First-principles data

Crystal	Symmetry	Method	Largest atom-resolved magnetic moment [Bohr magnetons]	μ_0M [T]	Magnitude of the spin polarisation P at the Fermi energy [%]	Energy gain of the FM state over the most stable alternative spin configuration [meV per magnetic atom]
orthorhombic intermetallic LuY4Co4Al3	Pmc2_1	r2SCAN	1.42	0.00	0.00	-54